Computed values

* Ir in Fm-3m, O-S pair (O off-centre on a vacant Ir site and S off-centre on a vacant Ir site), 108-site supercell, 5.41 Å apart, on lattice sites 4.72 Å apart, sharing no host neighbours, O beside 3 Ir, S beside 4 Ir: r2SCAN meta-GGA shortest S-Ir distance 2.36 Å, displacement of S off the lattice site 0.60 Å